Simulation summary

r²SCAN gives an O atom (bonded to 2 In and 1 Ga; 2.34 Å from the defect) at interstitial H (charge +1; as a hydroxyl; nearest metals In at 2.6 Å, In at 2.8 Å, In at 2.9 Å, In at 3.0 Å and Ga at 3.1 Å) in amorphous 2:2:1 indium-gallium-zinc oxide (remark: not checked against measurements; a learned potential made the glass; without the cell's charged background, about 0.2 eV higher per unit of positive charge; with the core hole its sign may differ) an O 1s binding energy shift in the initial-state approximation, relative to the O mean in the pristine film of -0.09 eV and an initial-state O 1s core-level shift (CLS) from the same atom's binding energy in the pristine structure of 0.11 eV. r²SCAN predicts that an O atom (bonded to 1 In and 2 Ga; to 2 In and 2 Ga without the defect; 1.88 Å from the defect) at interstitial H (charge -1; as a hydroxyl; nearest metals In at 2.4 Å, In at 2.5 Å, Ga at 2.8 Å, In at 2.9 Å and In at 3.0 Å) in amorphous indium-gallium oxide (1:1 In:Ga) (remark: not checked against measurements; a learned potential made the glass; it may ionize in a larger cell; metals trap two of the electrons, and in HSE06 such forms are almost never as stable as charge +1; includes a lasting rearrangement of the glass; without the cell's charged background, about 0.2 eV higher per unit of positive charge; with the core hole its sign may differ) has an O 1s binding energy shift in the initial-state approximation, relative to the O mean in the pristine film of -0.16 eV and an initial-state O 1s core-level shift (CLS) from the same atom's binding energy in the pristine structure of -0.30 eV. r²SCAN predicts that an O atom (bonded to 3 Ga; 2.59 Å from the defect) at an O vacancy holding two H (charge +2; as one H on metal and a hydroxyl; the missing O was bonded to 1 In, 1 Ga and 1 Zn; nearest metals Zn at 1.9 Å, In at 2.1 Å, Ga at 2.7 Å, Zn at 3.4 Å and Zn at 3.4 Å) in amorphous InGaZnO4 of low density (5.53 g/cm³) (remark: not checked against measurements; a learned potential made the glass; without the cell's charged background, about 0.2 eV higher per unit of positive charge; with the core hole its sign may differ) has an O 1s binding energy shift in the initial-state approximation, relative to the O mean in the pristine film of 0.54 eV and an initial-state O 1s core-level shift (CLS) from the same atom's binding energy in the pristine structure of 0.14 eV. r²SCAN gives an O atom (bonded to 3 In and 1 Zn; 2.97 Å from the defect) at an O vacancy holding one H (charge -1; as H on metal; the missing O was bonded to 2 In and 2 Zn; nearest metals Ga at 1.6 Å, In at 1.6 Å, Zn at 2.1 Å, Ga at 3.2 Å and Zn at 3.4 Å) in amorphous 3:1:1 indium-gallium-zinc oxide (remark: not checked against measurements; a learned potential made the glass; it may ionize in a larger cell; metals trap two of the electrons, and in HSE06 such forms are almost never as stable as charge +1; without the cell's charged background, about 0.2 eV higher per unit of positive charge; with the core hole its sign may differ) an O 1s binding energy shift in the initial-state approximation, relative to the O mean in the pristine film of -0.15 eV and an initial-state O 1s core-level shift (CLS) from the same atom's binding energy in the pristine structure of -0.27 eV. r²SCAN predicts that an O atom (bonded to 1 In and 1 Ga; to 1 In and 2 Ga without the defect; 1.69 Å from the defect) at an O vacancy holding two H (charge +2; as one H on metal and a hydroxyl; the missing O was bonded to 2 Ga and 1 Zn; nearest metals Ga at 1.8 Å, Ga at 1.9 Å, Zn at 2.1 Å, Ga at 2.5 Å and Ga at 3.7 Å) in amorphous 2:1:1 indium-gallium-zinc oxide (remark: not checked against measurements; a learned potential made the glass; without the cell's charged background, about 0.2 eV higher per unit of positive charge; with the core hole its sign may differ) has an O 1s binding energy shift in the initial-state approximation, relative to the O mean in the pristine film of -0.01 eV and an initial-state O 1s core-level shift (CLS) from the same atom's binding energy in the pristine structure of 0.19 eV. r²SCAN predicts that an O atom (bonded to 3 In; 3.61 Å from the defect) at an O vacancy holding two H (charge +2; as one H on metal and a hydroxyl; the missing O was bonded to 4 In; nearest metals In at 2.1 Å, In at 2.2 Å, In at 2.7 Å, In at 3.1 Å and In at 3.5 Å) in amorphous In-Zn oxide (In:Zn = 2:1) (remark: not checked against measurements; a learned potential made the glass; without the cell's charged background, about 0.2 eV higher per unit of positive charge; with the core hole its sign may differ) has an O 1s binding energy shift in the initial-state approximation, relative to the O mean in the pristine film of -0.26 eV and an initial-state O 1s core-level shift (CLS) from the same atom's binding energy in the pristine structure of 0.20 eV. r²SCAN predicts that an O atom (bonded to 3 In; 3.52 Å from the defect) at an O vacancy holding one H (charge +1; as H on metal; the missing O was bonded to 3 In; nearest metals In at 2.1 Å, In at 2.2 Å, In at 2.3 Å, In at 3.5 Å and In at 3.8 Å) in amorphous 10:1:1 indium-gallium-zinc oxide (remark: not checked against measurements; a learned potential made the glass; without the cell's charged background, about 0.2 eV higher per unit of positive charge; with the core hole its sign may differ) has an O 1s binding energy shift in the initial-state approximation, relative to the O mean in the pristine film of -0.10 eV and an initial-state O 1s core-level shift (CLS) from the same atom's binding energy in the pristine structure of 0.16 eV. r²SCAN gives an O atom (bonded to 1 In and 3 Zn; 3.46 Å from the defect) at interstitial H (charge -1; as a hydroxyl; nearest metals Zn at 2.4 Å, Zn at 2.5 Å, Zn at 2.5 Å, Zn at 2.6 Å and Zn at 2.7 Å) in amorphous indium-zinc oxide (1:5 In:Zn) (remark: not checked against measurements; a learned potential made the glass; metals trap two of the electrons, and in HSE06 such forms are almost never as stable as charge +1; includes a lasting rearrangement of the glass; without the cell's charged background, about 0.2 eV higher per unit of positive charge; with the core hole its sign may differ) an O 1s binding energy shift in the initial-state approximation, relative to the O mean in the pristine film of 0.25 eV and an initial-state O 1s core-level shift (CLS) from the same atom's binding energy in the pristine structure of 0.34 eV. r²SCAN predicts that an O atom (bonded to 3 In and 1 Ga; 3.11 Å from the defect) at interstitial H (charge -1; as a hydroxyl; nearest metals In at 2.5 Å, Zn at 2.6 Å, In at 2.7 Å, In at 2.7 Å and In at 3.0 Å) in amorphous In-Ga-Zn oxide (In:Ga:Zn = 4:1:1) (remark: not checked against measurements; a learned potential made the glass; it may ionize in a larger cell; metals trap two of the electrons, and in HSE06 such forms are almost never as stable as charge +1; without the cell's charged background, about 0.2 eV higher per unit of positive charge; with the core hole its sign may differ) has an O 1s binding energy shift in the initial-state approximation, relative to the O mean in the pristine film of -0.07 eV and an initial-state O 1s core-level shift (CLS) from the same atom's binding energy in the pristine structure of -0.36 eV. r²SCAN predicts that an O atom (bonded to 2 Ga and 2 Zn; to 1 Ga and 2 Zn without the defect; 3.59 Å from the defect) at an O vacancy (charge +2; the missing O was bonded to 4 Zn; nearest metals Zn at 2.1 Å, Zn at 2.4 Å, Zn at 2.5 Å, Zn at 2.9 Å and Ga at 3.0 Å) in amorphous gallium-zinc oxide (1:2 Ga:Zn) (remark: not checked against measurements; a learned potential made the glass; includes a lasting rearrangement of the glass; without the cell's charged background, about 0.2 eV higher per unit of positive charge; with the core hole its sign may differ) has an O 1s binding energy shift in the initial-state approximation, relative to the O mean in the pristine film of 0.14 eV and an initial-state O 1s core-level shift (CLS) from the same atom's binding energy in the pristine structure of 0.35 eV. r²SCAN gives an O atom (bonded to 1 In, 1 Ga and 2 Zn; 3.20 Å from the defect) at an O vacancy holding one H (charge +1; as H on metal; the missing O was bonded to 1 In, 1 Ga and 1 Zn; nearest metals In at 1.8 Å, Zn at 2.5 Å, Ga at 2.6 Å, In at 3.2 Å and Zn at 3.4 Å) in amorphous 1:1:4 indium-gallium-zinc oxide (remark: not checked against measurements; a learned potential made the glass; without the cell's charged background, about 0.2 eV higher per unit of positive charge; with the core hole its sign may differ) an O 1s binding energy shift in the initial-state approximation, relative to the O mean in the pristine film of 0.13 eV and an initial-state O 1s core-level shift (CLS) from the same atom's binding energy in the pristine structure of 0.15 eV. r²SCAN predicts that an O atom (bonded to 2 Ga and 1 Zn; to 3 Ga and 1 Zn without the defect; 3.86 Å from the defect) at interstitial H (charge +1; as a hydroxyl; nearest metals Zn at 2.3 Å, Ga at 2.4 Å, Zn at 2.6 Å, Zn at 2.8 Å and Ga at 3.1 Å) in amorphous gallium-zinc oxide (2:1 Ga:Zn) (remark: not checked against measurements; a learned potential made the glass; without the cell's charged background, about 0.2 eV higher per unit of positive charge; with the core hole its sign may differ) has an O 1s binding energy shift in the initial-state approximation, relative to the O mean in the pristine film of -0.08 eV and an initial-state O 1s core-level shift (CLS) from the same atom's binding energy in the pristine structure of -0.09 eV. r²SCAN gives an O atom (bonded to 1 In and 3 Zn; 2.65 Å from the defect) at an O vacancy holding one H (charge +1; as H on metal; the missing O was bonded to 2 In and 2 Zn; nearest metals Zn at 2.2 Å, In at 2.2 Å, Zn at 2.6 Å, Zn at 2.6 Å and In at 2.7 Å) in amorphous In-Ga-Zn oxide (In:Ga:Zn = 5:1:6) (remark: not checked against measurements; a learned potential made the glass; without the cell's charged background, about 0.2 eV higher per unit of positive charge; with the core hole its sign may differ) an O 1s binding energy shift in the initial-state approximation, relative to the O mean in the pristine film of 0.38 eV and an initial-state O 1s core-level shift (CLS) from the same atom's binding energy in the pristine structure of 0.25 eV. r²SCAN predicts that an O atom (bonded to 3 In and 1 Ga; 3.94 Å from the defect) (the higher in shift of 2 such) at an O vacancy holding two H (charge +2; as one H on metal and a hydroxyl; the missing O was bonded to 4 In; nearest metals In at 2.1 Å, In at 2.3 Å, In at 2.6 Å, In at 2.6 Å and In at 3.3 Å) in amorphous 4:2:3 indium-gallium-zinc oxide (remark: not checked against measurements; a learned potential made the glass; without the cell's charged background, about 0.2 eV higher per unit of positive charge; with the core hole its sign may differ) has an O 1s binding energy shift in the initial-state approximation, relative to the O mean in the pristine film of 0.54 eV and an initial-state O 1s core-level shift (CLS) from the same atom's binding energy in the pristine structure of 0.06 eV. r²SCAN predicts that an O atom (bonded to 2 In and 1 Ga; 2.81 Å from the defect) at an O vacancy holding one H (charge +1; as H on metal; the missing O was bonded to 2 In and 1 Ga; nearest metals In at 2.0 Å, In at 2.1 Å, Ga at 3.0 Å, In at 3.3 Å and Zn at 3.3 Å) in amorphous 1:2:1 indium-gallium-zinc oxide (remark: not checked against measurements; a learned potential made the glass; without the cell's charged background, about 0.2 eV higher per unit of positive charge; with the core hole its sign may differ) has an O 1s binding energy shift in the initial-state approximation, relative to the O mean in the pristine film of 0.47 eV and an initial-state O 1s core-level shift (CLS) from the same atom's binding energy in the pristine structure of 0.07 eV. r²SCAN predicts that an O atom (bonded to 3 In and 1 Ga; 3.78 Å from the defect) at an O vacancy holding two H (charge +2; as one H on metal and a hydroxyl; the missing O was bonded to 3 In; nearest metals In at 1.8 Å, In at 2.2 Å, In at 2.3 Å, In at 3.7 Å and In at 3.7 Å) in amorphous indium-gallium oxide (3:1 In:Ga) (remark: not checked against measurements; a learned potential made the glass; without the cell's charged background, about 0.2 eV higher per unit of positive charge; with the core hole its sign may differ) has an O 1s binding energy shift in the initial-state approximation, relative to the O mean in the pristine film of 0.17 eV and an initial-state O 1s core-level shift (CLS) from the same atom's binding energy in the pristine structure of 0.03 eV. r²SCAN predicts that an O atom (bonded to 4 In; 2.66 Å from the defect) at an O vacancy holding one H (charge +1; as H on metal; the missing O was bonded to 4 In; nearest metals In at 2.1 Å, In at 2.1 Å, In at 2.4 Å, In at 2.5 Å and In at 3.6 Å) in amorphous indium-zinc oxide (1:1 In:Zn) (remark: not checked against measurements; a learned potential made the glass; without the cell's charged background, about 0.2 eV higher per unit of positive charge; with the core hole its sign may differ) has an O 1s binding energy shift in the initial-state approximation, relative to the O mean in the pristine film of -0.33 eV and an initial-state O 1s core-level shift (CLS) from the same atom's binding energy in the pristine structure of 0.32 eV. r²SCAN predicts that an O atom (bonded to 2 In and 2 Zn; 3.83 Å from the defect) at an O vacancy (charge 0; the missing O was bonded to 1 In, 1 Ga and 2 Zn; nearest metals Zn at 1.6 Å, In at 1.9 Å, Zn at 2.3 Å, Ga at 2.5 Å and Zn at 3.2 Å) in amorphous In-Ga-Zn oxide (In:Ga:Zn = 1:1:2) (remark: not checked against measurements; a learned potential made the glass; it may ionize in a larger cell; includes a lasting rearrangement of the glass; with the core hole its sign may differ) has an O 1s binding energy shift in the initial-state approximation, relative to the O mean in the pristine film of 0.03 eV and an initial-state O 1s core-level shift (CLS) from the same atom's binding energy in the pristine structure of -0.12 eV. r²SCAN gives an O atom (bonded to 2 In and 2 Zn; 3.73 Å from the defect) at an O vacancy holding one H (charge -1; as H on metal; the missing O was bonded to 4 In; nearest metals In at 1.9 Å, In at 2.2 Å, In at 2.3 Å, In at 2.7 Å and Zn at 2.9 Å) in amorphous indium-zinc oxide (1:2 In:Zn) (remark: not checked against measurements; a learned potential made the glass; it may ionize in a larger cell; metals trap two of the electrons, and in HSE06 such forms are almost never as stable as charge +1; without the cell's charged background, about 0.2 eV higher per unit of positive charge; with the core hole its sign may differ) an O 1s binding energy shift in the initial-state approximation, relative to the O mean in the pristine film of -0.27 eV and an initial-state O 1s core-level shift (CLS) from the same atom's binding energy in the pristine structure of -0.05 eV. r²SCAN predicts that an O atom (bonded to 3 Ga; 3.02 Å from the defect) at an O vacancy holding one H (charge -1; as H on metal; the missing O was bonded to 3 Ga; nearest metals Ga at 1.7 Å, Ga at 1.9 Å, Ga at 2.3 Å, Ga at 3.4 Å and Ga at 3.6 Å) in amorphous Ga2O3 (remark: not checked against measurements; a learned potential made the glass; metals trap two of the electrons, and in HSE06 such forms are almost never as stable as charge +1; without the cell's charged background, about 0.2 eV higher per unit of positive charge; with the core hole its sign may differ) has an O 1s binding energy shift in the initial-state approximation, relative to the O mean in the pristine film of 0.60 eV and an initial-state O 1s core-level shift (CLS) from the same atom's binding energy in the pristine structure of 0.04 eV. r²SCAN predicts that an O atom (bonded to 2 In and 1 Ga; 3.68 Å from the defect) at an O vacancy (charge 0; the missing O was bonded to 1 In and 2 Ga; nearest metals Ga at 1.4 Å, Ga at 2.0 Å, In at 2.1 Å, Ga at 3.4 Å and Ga at 3.4 Å) in amorphous indium-gallium oxide (1:2 In:Ga) (remark: not checked against measurements; a learned potential made the glass; with the core hole its sign may differ) has an O 1s binding energy shift in the initial-state approximation, relative to the O mean in the pristine film of 0.18 eV and an initial-state O 1s core-level shift (CLS) from the same atom's binding energy in the pristine structure of -0.11 eV. r²SCAN gives an O atom (neighbours Ga at 1.90 Å (which has 5 O), Ga at 1.99 Å (4 O), In at 2.13 Å (6 O), In at 2.43 Å (6 O); 2.79 Å from the defect) at an O vacancy (charge +2; the missing O was bonded to 1 In and 2 Ga; nearest metals Ga at 2.3 Å, Ga at 2.4 Å, In at 2.4 Å, Ga at 3.1 Å and Ga at 3.1 Å) in amorphous indium-gallium oxide (2:1 In:Ga) (remark: not checked against measurements; a learned potential made the glass; the structure isn't a minimum in HSE06; includes a lasting rearrangement of the glass; without the cell's charged background, about 0.2 eV higher per unit of positive charge; with the core hole its sign may differ) an O 1s binding energy shift in the initial-state approximation, relative to the O mean in the pristine film of 0.66 eV and an initial-state O 1s core-level shift (CLS) from the same atom's binding energy in the pristine structure of 0.98 eV. r²SCAN gives an O atom (bonded to 4 Ga; 3.27 Å from the defect) at an O vacancy (charge +2; the missing O was bonded to 2 Ga and 1 Zn; nearest metals Ga at 2.0 Å, Zn at 2.4 Å, Ga at 2.9 Å, Ga at 3.0 Å and Ga at 3.1 Å) in amorphous gallium-zinc oxide (5:1 Ga:Zn) (remark: not checked against measurements; a learned potential made the glass; includes a lasting rearrangement of the glass; without the cell's charged background, about 0.2 eV higher per unit of positive charge; with the core hole its sign may differ) an O 1s binding energy shift in the initial-state approximation, relative to the O mean in the pristine film of -0.14 eV and an initial-state O 1s core-level shift (CLS) from the same atom's binding energy in the pristine structure of -0.01 eV. r²SCAN predicts that an O atom (bonded to 1 Ga and 2 Zn; to 1 Ga and 3 Zn without the defect; 3.17 Å from the defect) at interstitial H (charge +1; as a hydroxyl; nearest metals Zn at 2.6 Å, Zn at 2.7 Å, Zn at 2.8 Å, Zn at 3.0 Å and Zn at 3.0 Å) in amorphous Ga-Zn oxide (Ga:Zn = 1:5) (remark: not checked against measurements; a learned potential made the glass; includes a lasting rearrangement of the glass; without the cell's charged background, about 0.2 eV higher per unit of positive charge; with the core hole its sign may differ) has an O 1s binding energy shift in the initial-state approximation, relative to the O mean in the pristine film of -0.44 eV and an initial-state O 1s core-level shift (CLS) from the same atom's binding energy in the pristine structure of -0.79 eV.